Within rev-vdW-DF2, CH3CH2CH/Ru(10-11) (remark: some starts fell apart, so it may be short-lived) is found to have an adsorbate net charge from Bader charge analysis of -0.36 e, a work function shift on adsorption at 1 adsorbate per 0.93 nm² of -0.52 eV and a top harmonic vibrational frequency of the adsorbed species of 3013 cm-1.